With PBE, we obtain for RbSr4Ge5 (space group Cmcm) a mean atomic volume of 31 Å^3/atom.
Calculations on ZrHfO4 (space group No. 4) with r²SCAN yield an incompressibility of 214 GPa.
Calculations on AuSr (space group No. 221) with PBE yield a heat of formation of -0.7 eV/atom.
With r²SCAN+rVV10, we obtain for the (100) surface of ZnMo2S7 (space group P-421m) a surface formation energy of 0.3 J m⁻².
With r²SCAN, we obtain for PtBaP (space group No. 187) a theoretical density of 8.30 g/cm3, a decomposition energy ΔEd (compound minus competing phases) of 73 meV per atom, an energy of cohesion of 4.89 eV/atom and a density of states at the Fermi energy of 0.45 per eV per atom.
With r²SCAN+rVV10, we obtain for a (112)-oriented surface of In3Zr (space group No. 139) a WF of 4.0 eV.
With r²SCAN, we obtain for Al2SrS4 (space group No. 82) a heat of formation of -1.6 eV/atom.
Calculations on CsTl3Cl4 (space group I4mm) with r²SCAN+rVV10 yield a mean atomic volume of 30 Å^3/atom.